Simulation summary

| crystal | system | method | average bond distance between Mg and the carboxyl O of the ligand [Å] | mean Mg–OH bond length (ligand alcohol OH) [Å] | mean magnesium–oxygen distance for inner-sphere water ligands [Å] | number of hydrogen bonds donated to outer-sphere water molecules | number of H-bonds accepted by the solute from the outer waters |
|---|---|---|---|---|---|---|---|
| [Mg(C6H6O7)(H2O)3] dissolved in water | octahedral, singlet, ligand bound by 1 alcohol OH and 2 carboxyl O, protonated at carboxyl O and coordinated alcohol O; ligand, in any protonation state: citrate | B3LYP-D4/C-PCM with 12 explicit outer waters | 2.064 | 2.158 | 2.086 | 7 | 7 |